Simulation summary

PBEsol on HSE06 geometries gives a defect pair of substitutional La on the Hf site and H in an interstitial position in ordered Hf0.5Zr0.5O2 [Pc] (polar orthorhombic phase, Hf and Zr in alternate (001) planes, charge +1, spin 1/2, about C1 symmetry, nucleus: Zr with 7 O at 2.02 to 2.30 Å, 4.01 Å from the atom with the most spin) (remark: a lower, rearranged state exists; the isotropic part is numerically unsure by about 3 MHz; the isotropic part lacks core polarization) an isotropic ⁹¹Zr hyperfine coupling a of -8.92 MHz.
PBEsol + non-self-consistent spin-orbit coupling on rescaled r²SCAN geometries predicts that a free-standing (100) nanofilm (thickness 1.73 nm) of NbAs [I41md] (10 atomic layers thick, [001] transport direction, T = 300 K) (remark: not checked against measurements; functionals differ widely on its moments; very sensitive to the Fermi level) has a ballistic conductance per width of 2.34 G₀/nm, a ballistic conductance per cross-sectional area of 0.105 ×10¹⁵ S/m², a ratio to the bulk's ballistic conductance per area of 5.25 and a ratio to the bulk's conductivity (at the same constant relaxation time) of 3.75.
r²SCAN+rVV10 gives the band of the Si-C stretch of CH3 bonded to Si (one mode per cell) at the reacting site before the step Cl* + SiMe3* → SiMe3Cl (earlier: SiMe3Cl dissociates at its bond to Cl) on pristine Ru(0001) slab (cell area 1.0 nm²) (remark: not checked against measurements) an infrared intensity (per cell, field normal to the surface) of 1.9 km/mol.
RPBE//rev-vdW-DF2 predicts that the reaction CH3CH2I* → C2H5* + I* on Ir(111) precovered with 1.9 (Cp) per nm² (1.61 nm² cell) (remark: the layer has a lower arrangement that the search missed; further bonds break past the saddle) has a reverse activation barrier from the separately adsorbed products of 1.40 eV.
HSE06 predicts that S on C's site next to Ti on Si's site in 4H-SiC [P63mc] (4H polytype, charge +1, spin 1/2, on the quasi-cubic site of C and the quasi-cubic site of Si, about Cs symmetry, nucleus: Si with 4 C at 1.84 to 1.94 Å, 2.7 Å from the atom with the most spin, mean of 2 alike) (remark: not fully relaxed; the isotropic part lacks core polarization) has a principal ²⁹Si hyperfine value (smallest in size) of -20.5 MHz, a principal ²⁹Si hyperfine value (middle in size) of -21.5 MHz and a principal ²⁹Si hyperfine value (largest in size) of -23.9 MHz.
HSE06 on r²SCAN geometries predicts that an O atom (bonded to 1 In and 2 Ga; 2.79 Å from the defect) at an O vacancy with one H 2.7 Å away (charge -1; as H on metal; the missing O was bonded to 1 In, 1 Ga and 1 Zn; the metals nearest to the vacant site are In at 1.3 Å, Ga at 1.6 Å, Zn at 2.7 Å, In at 3.1 Å and Ga at 3.4 Å) in non-crystalline InGaZnO4 formed by cooling at 270 kelvin per picosecond (remark: such values missed their lab check; a learned potential made the glass; metals trap two of the electrons, and in HSE06 such forms are almost never as stable as charge +1) has a quadrupole coupling C_Q of ¹⁷O of 6.48 MHz.
HISS gives interstitial O near the interface of SiO2 on Si0.5Ge0.5(001) strained to Si (1.7 Å into the Si0.5Ge0.5 from interface 1, bonded to 2 Si at charge 0, bonded to 3 Si at charge -2) (remark: one site in one model; its depth differs with its charge; the same calculation in HSE06 missed its lab check) an effective correlation energy U (charge -1) of -4.19 eV.
DLPNO-CCSD(T)/CBS//B3LYP-D4 plus ωB97M-V/SMD solvation predicts that Si(OH)F2–CH3 + HF·H3O⁺ (aqueous Si–C cleavage, low-k OSG cluster model) (associative mechanism, not the lowest pathway located, 3 additional explicit waters, preformed etchant complex at 1 mol/L) (remark: this method missed its lab check) has a Gibbs energy barrier at 25 °C (largest rise from the reactants or any minimum reached first) of 159.4 kJ/mol.